Crystal & Space group & System & Method & Average volume per atom [Å³/atom] \\
\hline
cubic TiAl3 & - & - & r²SCAN & 15.4 \\
PdSnS & P213 & - & HSE06 & 19.3 \\
MgHg2Cl2 & P-3m1 & - & r2SCAN+rVV10 & 25.8 \\
Sn4Sb5Te3 & Cm & no spin & r2SCAN+rVV10 & 31.4 \\
Zn2SnGeN4 & Pc & - & r²SCAN & 12.4 \\
TiW2Al8 & C2/m & - & PBE & 15.4 \\
Cs3PdH & Pm-3m & - & r²SCAN & 38.6 \\
MoMnP & Pnma & - & r²SCAN & 12.7 \\